First-principles data

- Cu (Fm-3m), interstitial F at the intrinsic stacking fault on (111): PBEsol on r²SCAN geometries (remark: not checked against measurements) segregation energy at the lowest-energy site in the fault (negative = bound) -0.246 eV